DFT results

Formula; System; Method; Remark; Result
low-density amorphous InGaZnO4 (5.53 g/cm³); O atom (neighbours Ga at 1.82 Å (which has 4 O), Ga at 1.83 Å (4 O), In at 2.10 Å (5 O)), no defects, quench #8; LAK ΔSCF on r2SCAN geometries; "not checked against measurements; a learned potential made the glass"; EB(O 1s) − ⟨EB(O 1s, defect-free film)⟩ 0.31 eV
(101) face of alpha-cristobalite SiO2 carrying 4.9 hydroxyls per square nanometre as single silanols; "O atom (in C8H13HfO; bonded to C and Hf; accepting an H bond from O) of the adsorbed product of the step O-H* + Hf(MeCp)2Me(OMe) → O-Hf(MeCp)Me(OMe)* + MeCpH, θ = 0.61 nm⁻²"; r2SCAN ΔSCF on r2SCAN+rVV10 geometries; "not checked against measurements; the product may have lower forms"; "core-level O 1s binding-energy shift (relative to O bonded to C and Hf in gaseous Hf(MeCp)2Me(OMe)) 0.78 eV; initial-state part of the O 1s shift (relative to O bonded to C and Hf in gaseous Hf(MeCp)2Me(OMe)) 1.27 eV; final-state (screening) part of the O 1s shift (relative to O bonded to C and Hf in gaseous Hf(MeCp)2Me(OMe)) -0.49 eV"
amorphous indium gallium zinc oxide with an atomic ratio of In:Ga:Zn = 5:1:6; O atom (neighbours In at 2.07 Å (which has 5 O), In at 2.16 Å (6 O), In at 2.20 Å (6 O)), no defects, quench #2; HSE06 ΔSCF on r2SCAN geometries; "not checked against measurements; a learned potential made the glass"; EB(O 1s) − ⟨EB(O 1s, defect-free film)⟩ -0.33 eV